{"formula": "a 2-atom Ni cluster on Si(111), with one CH3 on each top Si atom", "case": "lowest form found, unreacted with the surface", "xc": "rev-vdW-DF2", "remark": "the same calculation in r2SCAN+rVV10 missed its lab check; may include a change of the surface itself; an atom lies within the surface", "per-atom energy with the bulk metal as zero [eV]": 1.51}